Calculated properties

| Compound | Case | Functional | Remark | Result |
|---|---|---|---|---|
| F-terminated Si(100)-(2×1) (one F per dimer atom) | surface Si atom (bonded to 3 Si, and to C of the adsorbate; 1.5 Å below the adsorbate-free surface's top heavy atom) beside reacted GaEt3 (split into C4H10FGa (with F from the slab, with no bond to the surface) and C2H5 (on Si)), adsorption density 0.85 nm⁻² | PBEsol ΔSCF on r²SCAN+rVV10 geometries | its lab check passed, but had no case like this; other products may be lower | Si 2p3/2 XPS peak position on a binding-energy scale zeroed at the adsorbate-free surface's vacuum level and calibrated with one measured line 105.71 eV; Si 2p3/2 chemical shift referenced to the substrate's own Si 2p3/2 line 0.08 eV |
| (101) face of alpha-cristobalite (SiO2) bearing 4.9 fluorine atoms per square nanometer | surface Si atom (bonded to 4 O; 2.4 Å below the surface's top heavy atom; one of 4 alike) | HSE06 ΔSCF on r²SCAN+rVV10 geometries | its lab check passed, but had no case like this | Si 2p3/2 ionization potential (IP, relative to vacuum, aligned to one experimental line) 109.87 eV; Si 2p3/2 chemical shift referenced to the substrate's own Si 2p3/2 line 0.03 eV |
| hydroxylated alpha-phase Al2O3 (0001) with 15.3 × 10¹⁴ bridging OH groups per cm² | Si atom (bonded to 2 F, and to O of the surface) of intact adsorbed SiF2, adsorption density 0.73 nm⁻² | HSE06 ΔSCF on r²SCAN+rVV10 geometries | its lab check passed, but had no case like this | Si 2p3/2 XPS peak position on a binding-energy scale zeroed at the adsorbate-free surface's vacuum level and calibrated with one measured line 106.27 eV |
| clean NiSi(010) slab (Miller indices referred to the Pnma cell with b shortest) | surface Si atom (bonded to 4 Ni and Si, and to As of the adsorbate; 0.1 Å above the adsorbate-free surface's top heavy atom) beside reacted AsH3 (split into AsH (on Ni and Si) and 2 × H (on Si)), adsorption density 0.89 nm⁻² | RPBE ΔSCF on r²SCAN+rVV10 geometries | its lab check passed, but had no case like this; the thin slab distorts; the surface is metastable, as it has a lower form; other products may be lower | binding energy Eb of the silicon 2p3/2 level with respect to the Fermi energy after calibration to one experimental line 99.49 eV; Si 2p3/2 chemical shift referenced to the substrate's own Si 2p3/2 line -0.18 eV |
| bare C54-phase TiSi2(001) | surface Si atom (bonded to 3 Si and 4 Ti, and to Al of the adsorbate; 0.4 Å below the adsorbate-free surface's top heavy atom) beside intact adsorbed AlCl3, adsorption density 0.64 nm⁻² | RPBE ΔSCF on r²SCAN+rVV10 geometries | its lab check passed, but had no case like this; the thin slab distorts; the surface is metastable, as it has a lower form; at best metastable, as a reacted form is lower; a bond of the surface opens | binding energy Eb of the silicon 2p3/2 level with respect to the Fermi energy after calibration to one experimental line 99.04 eV; Si 2p3/2 chemical shift referenced to the substrate's own Si 2p3/2 line -0.03 eV |
| bare CoSi2(111), ending in a Si-Co-Si trilayer | surface Si atom (bonded to 3 Co and 3 Si, and to O of the adsorbate; 0.1 Å below the adsorbate-free surface's top heavy atom) beside intact adsorbed iPrOH, coverage 0.91 per nm² | r²SCAN ΔSCF on r²SCAN+rVV10 geometries | its lab check passed, but had no case like this | binding energy Eb of the silicon 2p3/2 level with respect to the Fermi energy after calibration to one experimental line 99.67 eV; Si 2p3/2 chemical shift referenced to the substrate's own Si 2p3/2 line 0.29 eV; initial-state Si 2p3/2 chemical shift referenced to the substrate signal 0.31 eV; final-state contribution to the Si 2p3/2 core-level shift relative to the substrate peak -0.02 eV |
| adsorbate-free (100) surface of Si0.5Ge0.5 with p(2×2)-ordered tilted dimers | surface Si atom (bonded to 3 Ge, and to C of the adsorbate; 0.4 Å below the adsorbate-free surface's top heavy atom) beside reacted AlEt3 (split into C4H10Al (on Ge) and C2H5 (on Si)), adsorption density 0.82 nm⁻² | HSE06 ΔSCF on r²SCAN+rVV10 geometries | its lab check passed, but had no case like this; one random arrangement of the alloy; other products may be lower | Si 2p3/2 XPS peak position on a binding-energy scale zeroed at the adsorbate-free surface's vacuum level and calibrated with one measured line 104.23 eV; Si 2p3/2 chemical shift referenced to the substrate's own Si 2p3/2 line 0.00 eV |
| bare β-Si3N4(0001) | surface Si atom (bonded to 3 N, and to O of the adsorbate; 1.7 Å below the adsorbate-free surface's top heavy atom; one of 2 alike) beside reacted O3 (split into O (on Si) and O2 (on N and Si)), coverage 0.67 per nm² | r²SCAN ΔSCF on r²SCAN+rVV10 geometries | its lab check passed, but had no case like this; the surface is metastable, as it has a lower form; other products may be lower | Si 2p3/2 XPS peak position on a binding-energy scale zeroed at the adsorbate-free surface's vacuum level and calibrated with one measured line 107.25 eV; Si 2p3/2 chemical shift referenced to the substrate's own Si 2p3/2 line 0.44 eV; initial-state Si 2p3/2 chemical shift referenced to the substrate signal 0.27 eV; final-state contribution to the Si 2p3/2 core-level shift relative to the substrate peak 0.17 eV |
| O-covered Mo(110) (0.50 ML, threefold sites, 2×1) | Si atom (in C6H15O3Si; bonded to 3 O, and to O of the surface) of reacted Si(OEt)4 (split into C6H15O3Si (on Mo and O) and C2H5O (on Mo)), adsorption density 0.89 nm⁻² | RPBE ΔSCF on r²SCAN+rVV10 geometries | its lab check passed, but had no case like this; other products may be lower | binding energy Eb of the silicon 2p3/2 level with respect to the Fermi energy after calibration to one experimental line 102.46 eV |
| bare amorphous InGaZnO4 substrate | Si atom (bonded to 3 Cl, and to O of the surface) of intact adsorbed SiHCl3, adsorption density 0.86 nm⁻² | PBEsol ΔSCF on r²SCAN+rVV10 geometries | its lab check passed, but had no case like this; one small patch, and a learned potential made the glass; partly dissociated, with a bond stretched by over 18%; at best metastable, as a reacted form is lower | Si 2p3/2 XPS peak position on a binding-energy scale zeroed at the adsorbate-free surface's vacuum level and calibrated with one measured line 108.96 eV |
| bare (0001)-oriented ruthenium surface | Si atom (in ClSi; bonded to Cl, and to 3 Ru of the surface) of reacted SiCl2 (split into ClSi (on Ru) and Cl (on Ru)), adsorption density 0.99 nm⁻² | r²SCAN ΔSCF on r²SCAN+rVV10 geometries | its lab check passed, but had no case like this; other products may be lower | binding energy Eb of the silicon 2p3/2 level with respect to the Fermi energy after calibration to one experimental line 99.35 eV |